## Cs1 In1 Sn2 Te6 [P1]
r2SCAN+rVV10 results
volumetric mass density: 5.28 g/cc
decomposition energy (negative if stable): 8 meV/atom
crystal binding energy relative to isolated atoms: 3.02 eV atom⁻¹

## Al3 Ru1 Zr2 [P63/mmc]
r2SCAN results
highest magnetic moment on any atom: 0.17 Bohr magnetons
magnetization: 0.06 T
absolute DOS spin polarization at E_F: 46 %
min(E_non-FM) − E_FM: 7 meV per magnetic atom

## Co1 Cu3 O4 [Pmma]
r2SCAN+U results
volumetric mass density: 6.37 g/cc

## Cl4 Cs1 Hg1 Li1 [I222]
HSEsol results
total magnetic moment per atom: 0.00 μ_B/atom